With optB88-vdW, we obtain for LaPdPb2 [P4/mmm] (remark: doubtful: the cell and its end members may not have kept one structure) an enthalpy of mixing ΔH_mix from the Pm-3m end members LaPb3 and LaPd3 of 152.0 meV/atom.